Simulation summary

- IrCu(100) surface (C2/m), 10.7 Å thick: DFT (PBEsol) E_surf 2.08 J/m²
- Au3In2Sb (Cmcm), (010) surface, 7.4 Å film: HSE06 hybrid DFT (remark: doubtful: it includes the strain energy of another functional's geometry) E_surf 0.63 J/m²
- TiTa₄Nb₅(110) surface (P4/mmm), 9.3 Å thick: r2SCAN+SOC (remark: doubtful: it includes the strain energy of another functional's geometry) E_surf 2.28 J/m²
- Y₃AgAl₃Ge₂(10-10) surface (P-62m), 12.1 Å thick: HSE06 hybrid DFT (remark: doubtful: it includes the strain energy of another functional's geometry) E_surf 1.13 J/m²
- PbZrO₃ (PZO) (P2₁/c), (010) face, 11.1 Å thick: r2SCAN+rVV10 E_surf 1.09 J/m²
- Sc₂TiZn₆(10-10) surface (P6/mmm), 19.2 Å thick: HSE06 hybrid DFT (remark: doubtful: it includes the strain energy of another functional's geometry) E_surf 1.52 J/m²
- PbSnTe₂(11-20) surface (R3m), 8.8 Å thick: vdW-DF2 (remark: doubtful: it includes the strain energy of another functional's geometry) E_surf 0.28 J/m²
- Sc₂AlSi₂(100) surface (P4/mbm), 9.8 Å thick: DFT-LDA (remark: doubtful: it includes the strain energy of another functional's geometry) E_surf 1.75 J/m²